When Sr₃NF₃ (space group P2₁/m) is calculated with DFT-r2SCAN, the softest optical mode frequency at q = 0 (negative if unstable) is 57.07 1/cm.
When CaGeO (space group P4/nmm) is calculated with DFT-HSE06, the calculated band gap is 0.00 eV.
When CuInGe₂O₆ (space group R3) is calculated with HISS (remark: doubtful), the calculated band gap is 1.73 eV.
When Pd4Zn2CdSn (space group P4/mmm) is calculated with PET-OMAD-S (machine-learned potential) (remark: doubtful: it relaxed to a cell whose proportions differ from the given one's by over 8%), the polycrystalline shear modulus in the Voigt-Reuss-Hill approximation is 17.74 GPa, the Young's modulus (Voigt–Reuss–Hill average) is 50.98 GPa, the single-crystal elastic constant C11 is 176.6 GPa, the single-crystal elastic constant C12 is 96.23 GPa, the single-crystal elastic constant C13 is 139.2 GPa and the single-crystal elastic constant C33 is 143.8 GPa.
When orthorhombic cesium tin bromide (space group Pnma) is calculated with DFT-r2SCAN, the calculated band gap is 2.84 eV.
We ran DFT (LDA) on RhPtNiAl₃ (space group P3m1) (under biaxial strain of -3% in the (0001) plane) and found that its calculated band gap is 0.00 eV.
We ran DFT-r2SCAN on NaCrTiS₄ (space group Cm) (P = 10 GPa) and found that its largest on-site spin moment is 2.693 μ_B.
When D019 Fe₃Sn (space group P6₃/mmc) (ε = +1% along [11̄00], all other strain components zero) is calculated with DFT-HSE06, the DOS near EF (about ±0.2 eV) is 0.313 states/eV per atom, the spin polarization P close to the Fermi level is -23.41 %, the largest on-site spin moment is 3.087 μ_B, the strain energy per atom is 0.667 meV per atom and the uniaxial stress (tension positive) is 1.461 GPa. Experimentally, unstrained Fe3Sn (D0_19, P63/mmc) has an ordered moment of 2.27 μB (for Fe, 77 K).
When In4NAs2Bi (space group R3m) is calculated with DFT-PBEsol, the softest optical mode frequency at q = 0 (negative if unstable) is 20.49 1/cm.
We ran DFT-HSE06 on Pd₂CuGa (space group P4/mmm) and found that its volume per atom is 13.9 Å³/atom.
When MgScNO (space group P4/mmm) (-1.2% uniaxial strain along [001]) is calculated with DFT (LDA), the calculated band gap is 0.71 eV.
We ran DFT-r2SCAN on PdAuIn2 (space group P-3m1) and found that its volume per atom is 21.2 Å³/atom.